formula; symmetry; case; method; remark; result
blue gold (AuIn2); -; after r2SCAN structural relaxation; DFT-r2SCAN; -; average carrier speed at the Fermi level 12.9 ×10⁵ m/s
amorphous SiO2 with 4.1 OH per nm²; -; "O atom (bonded to C and Ti; one of 3 alike) of intact adsorbed Ti(OMe)4, coverage 0.69 per nm²"; r2SCAN+rVV10; "one small patch, and a learned potential made the glass; the surface is metastable, as it has a lower form"; "bond distance R(O–C) 1.41 Å; bond distance R(O–Ti) 1.78 Å; height z (z = 0 at the top heavy atom of the adsorbate-free surface) 1.2 Å"
Cl-doped Pd(100) (one substitutional dopant, site 3.9 Å below the surface); -; -; RPBE on rescaled rev-vdW-DF2 geometries; the same calculation in rev-vdW-DF2 missed its lab check on pure metals; Cl-for-Pd substitutional energy with μ(Cl) = E(HCl, gas) − ½E(H2, gas) and μ(Pd) = E(solid Pd) per atom 2.48 eV
aqueous conversion of [In(C7H5O2)(H2O)5]²⁺ (octahedral, singlet, ligand bound by 1 carboxyl O) to [In(C7H5O2)(H2O)6]²⁺ (pentagonal bipyramidal, singlet, ligand bound by 1 carboxyl O); -; "balanced by liquid water; ligand, in any protonation state: benzoate"; LC-ωPBE-D3(BJ)/SMD//B3LYP-D4 with no outer waters; not checked against measurements; standard Gibbs energy difference (products − reactants) at 25 °C 29.3 kJ mol⁻¹
MoOCl4_ads → MoCl4_ads + O_ads on silicon-terminated tetragonal MoSi2(112); -; -; optB88-vdW//rev-vdW-DF2; "the same calculation in rev-vdW-DF2 missed its lab check; the surface itself rearranges; an earlier saddle may be higher; it probably has a faster way to split; only an estimate, as no saddle converged; further bonds break past the saddle"; "activation barrier relative to the adsorbed reactant 0.18 eV; ETS − E(gas-phase reactant) -2.79 eV"
orthorhombic hafnium dioxide (HfO2); Pca21; Si_Hf, lowest-energy configuration for each charge state; DFT-HSE06; "the supercell may bias an open shell's anisotropy; not checked against measurements"; "thermodynamic transition level ε(0/-1) relative to the valence band maximum at a hydrostatic volumetric strain of -1.5% 5.092 eV; thermodynamic transition level ε(0/-1) relative to the valence band maximum at a hydrostatic volumetric strain of +1.5% 4.853 eV; ε(0/-1) − E_VBM at -2% biaxial (001) strain 5.161 eV; ε(0/-1) − E_VBM at +2% biaxial (001) strain 4.925 eV; (0/-1) charge transition level above the VBM at -1% strain under uniaxial stress along [100] 4.888 eV; (0/-1) charge transition level above the VBM at +1% strain under uniaxial stress along [100] 5.050 eV"
nitrided SiO2 on Si(001); -; Si dangling bond (backed by three Si, a centre of the Pb family) near the interface, 1.0 Å into the Si from interface 1, total charge 0, reaction: Si• + H2 → Si-H + H; HISS; "one path at one site in one model; the released atom ends up bonded, not free; the same calculation in HSE06 missed its lab check"; "ETS − EIS 0.40 eV; reverse energy barrier 0.36 eV; reaction energy 0.04 eV"
amorphous MoN with one molybdenum atom removed; -; mean of the per-site values; DFT-r2SCAN; "not checked against measurements; a learned potential made the glass; sites were chosen for an easy hop of the host's atom"; vacancy-mediated migration barrier of an adjacent Mo atom into the empty site 1.27 eV
Al substituted at the Nb position in non-crystalline Ni60Nb40; -; mean of the per-site values; PBEsol on r2SCAN geometries; "not checked against measurements; a learned potential made the glass; only 2 sites gave a value; sites were chosen for an easy hop of the host's atom"; "impurity–vacancy binding energy with a neighboring V_Nb (positive values mean attraction) -0.08 eV; ΔE‡ for the hop into a neighboring Nb vacancy 0.45 eV"
Cl–Si(100)(2×1) with one Si–Cl bond per dimer atom; -; "O atom (in C4H12HfO4; bonded to C and Hf, and to Si of the surface; one of 2 alike) of reacted Hf(OMe)4 (turned into C4H12Cl2HfO4 (with Cl2 from the slab, on Si)), surface coverage 0.85 nm⁻²"; HSE06 ΔSCF on r2SCAN+rVV10 geometries; "its lab check passed, but had no case like this; other products may be lower"; O 1s BE (vs. E_vac of the adsorbate-free surface, one-point calibration to experiment) 537.91 eV
cristobalite-like germanium(IV) selenide; I-42d; Ga_Ge; DFT-HSE06; "the host's gap may be too narrow; not checked against measurements"; "transition level ε(+1/-1) measured from the VBM 0.36 eV; transition level ε(+1/-1) measured down from the CBM 2.11 eV"
cubic aluminium (Al); Fm-3m; Al di-vacancy; DFT-r2SCAN; not checked against measurements; binding energy (energy released on pairing) for 2 × Al vacancy 0.01 eV